{"compound": "Na2Be(CO3)2", "space_group": "C2, #5", "method": "PBE0", "magnetization M [μ_B/atom]": 0.0}